ordered In0.625Ga0.375 (No. 47) was studied in GGA-PBEsol, where its longest Ga–neighbour distance in the first coordination sphere equals 3.459 Å.

Cl4Cu2Hg (No. 121) was studied in GGA-PBEsol (remark: without LO-TO splitting), where its highest Γ-point phonon frequency equals 249 cm^-1.

Within r2SCAN meta-GGA, MnSeTeZn (No. 166) (FM state) is found to have a total magnetic moment per atom of 1.05 μB per atom.

SeTeW (No. 6) was studied in PBE+D3(BJ), where its ρ equals 9.662 g/cm³, its mean nearest-neighbour (NN) spacing equals 2.633 Å, its cell length a equals 6.035 Å, its lattice parameter b equals 3.380 Å, its unit-cell parameter c equals 13.17 Å and its angle between the a and c axes of the conventional cell equals 92.31 °.

A sheet of HfNbSe4 was studied in MS2, where its density of states N(E) averaged over approximately E_F ± 0.2 eV equals 0.380 states/eV per atom.

Within LDA (VWN), Zr2WMoN4 (Cm) is found to have a density of states N(E) averaged over approximately E_F ± 0.2 eV of 0.319 states/eV per atom.

CoPbTh (No. 189) was studied in AM05 (remark: doubtful: it includes the strain energy of another functional's geometry), where its formation enthalpy equals -0.30 eV atom⁻¹.

Within GGA-PBEsol, hexagonal YAlO3 (P63/mmc) is found to have an E − E(R32) of -140.4 meV per atom.

Within GGA-PBEsol, ordered Ba0.5Sr0.5TiO3 (No. 123) is found to have an effective mass of electrons of 0.55 m₀.

hcp La (P63/mmc) was studied in r2SCAN meta-GGA (remark: without LO-TO splitting), where its highest Γ-point phonon frequency equals 59 cm^-1.

ScP2S4I (P4/mmm) was studied in PET-MAD-S 1.6 (machine-learned potential), where its mean atomic volume equals 24.5 Å³/atom.

Within SevenNet-0 (machine-learned potential), ordered In0.5Ga0.5SnO3 (No. 146) is found to have a formation enthalpy of -1.49 eV atom⁻¹.